Calculated properties

KBaTiNbO6 [Pm] | r²SCAN | volume 13.0 Å³/atom
ZrAl8C7 [R-3m] | HSE06 | volume 11.6 Å³/atom